Computed values

Crystal	Symmetry	System	Theory	Remark	Result	experimental value
Rb2In2As2O	No. 12	substitutional nitrogen on the oxygen site, substitution level 1/4	optPBE-vdW	-	net spin magnetization integrated over the cell 0.986 μ_B; highest spin magnetic moment among all atomic sites 0.333 μ_B	-
1T-PdSe2(11-20) surface	-	9.4 Å thin film	r2SCAN+rVV10	-	D(E) averaged from about 0.2 eV below to about 0.2 eV above EF 0.225 states/eV per atom	-
HgZn2Te3	Imm2	(010) surface, 13.2 Å film	Stillinger-Weber (force field)	-	specific surface energy 0.69 J/m2	-
CaPtPdGa2	P4/nmm	(100) surface, 6.1 Å film	r2SCAN	-	mean nearest-neighbour (NN) spacing 2.598 angstrom; z_max − z_min of the slab's atomic positions 4.526 angstrom; shortest interatomic distance d_min 2.456 angstrom	-
CaCuAs(110) surface	No. 109	4.3 Å thin film	r2SCAN+D3(BJ)-ATM+SOC	-	ionization potential 3.93 eV	-
In2Ga2Al3As7	No. 8	substitutional cadmium on the aluminum site (site 3 of 3), substitution level 1/9	r2SCAN	-	a 7.113 angstrom; b lattice parameter 4.106 angstrom; length of lattice vector c 23.70 angstrom; mean distance between the dopant and its 4 nearest neighbours 2.611 angstrom; atomic volume change ΔΩ/Ω0 0.894 %	-
Cd2Hg3STe4	Cm	(010) surface, 4.5 Å film	optPBE-vdW	doubtful: it includes the strain energy of another functional's geometry	specific surface energy 0.22 J/m2	-
Hf5TiNbN7	No. 160	-	r2SCAN	-	D(E) averaged from about 0.4 eV below to about 0.4 eV above EF 0.335 states/eV per atom	-
Pd5Si	No. 63	substitutional aluminum on the silicon site, substitution level 1/6	HSE06	-	substitution energy E_sub -0.39 eV	-
V5MoMn4	P4/mmm	(101) surface, 11.3 Å film	r2SCAN	-	vacuum work function 4.02 eV	-
SrPtPd2As	No. 12	substitutional barium on the strontium site, substitution level 1/6	BLYP	doubtful: it includes the strain energy of another functional's geometry	substitution energy E_sub 0.22 eV	-
Ti2TaNbC4	No. 139	substitutional silicon on the carbon site (next to 2 Nb, 2 Ta and 2 Ti), substitution level 1/16	r2SCAN	-	substitution energy E_sub 4.10 eV	-
FePd2Au	P4/mmm	(110) surface, 5.9 Å film	PBEsol	-	D(E) averaged from about 0.2 eV below to about 0.2 eV above EF 0.735 states/eV per atom; spin polarization ratio near the Fermi energy -61.53 %; highest spin magnetic moment among all atomic sites 3.252 μ_B	-
Ta2NbP3(10-10) surface	No. 155	6.6 Å thin film	HSE06	-	calculated VBM–CBM gap 0.00 eV	-
Mo8Ga40Ge	No. 148	neutral gallium vacancy defect (site 1 of 8), relative to the pure elements, supercell of 49 atoms	MACE-MPA-0 (machine-learned potential)	-	E_form 0.80 eV	-
MgCu2SnSe4	No. 111	substitutional iodine on the selenium site, substitution level 1/16	HSEsol	doubtful: the average over energy may be far from the value at the Fermi level itself, and can even change the other way	D(E) averaged from about 0.4 eV below to about 0.4 eV above EF 0.085 states/eV per atom	-
U2AsN2	No. 164	-	optB86b-vdW+SOC	-	D(E) averaged from about 0.2 eV below to about 0.2 eV above EF 1.757 states/eV per atom; highest spin magnetic moment among all atomic sites 1.003 μ_B; maximum on-site orbital magnetic moment (absolute value) 1.553 μ_B	ordered moment 1.3 μB (for U, 4.2 K)
Y8Ru	P-62m	-	r2SCAN+SOC	-	D(E) averaged from about 0.4 eV below to about 0.4 eV above EF 1.214 states/eV per atom	-
Cs2Fe2IBr5	No. 8	-	PBEsol	-	net magnetization 0.80 μB per atom	-
YCoAl2	-	thin film exposing the (001) face, thickness ≈ 14 Å, Ga substituted for the outermost Al	LDA	-	D(E) averaged from about 0.2 eV below to about 0.2 eV above EF 0.657 states/eV per atom	-
NiAuCu2Zn4	No. 166	neutral gold-on-nickel antisite defect, supercell size: 32 atoms	r2SCAN	-	D(E) averaged from about 0.4 eV below to about 0.4 eV above EF 0.266 states/eV per atom	-
YGaSc4Al4N10	No. 5	-	PET-MAD-S 1.6+D3(BJ) (machine-learned potential)	-	shear modulus (VRH average) 154.8 GPa; modulus of elasticity (Hill average) 374.9 GPa; highest phonon frequency at q = 0 for the cell used in the calculation 795.6 cm^-1; ΔE_mix vs. C2/m YSc2Al2N5 and C2/m GaSc2Al2N5 -0.765 meV per atom; Poisson's ratio (Voigt–Reuss–Hill average) 0.211; aggregate compressional wave velocity VP 9.375 km s⁻¹	-
SrHN(001) surface	No. 63	13.6 Å thin film	mBEEF	-	CBM depth below vacuum 1.37 eV	-
Mg2Zn3SSe4(010) surface	No. 8	4.0 Å thin film	PBEsol	-	ionization potential 6.07 eV	-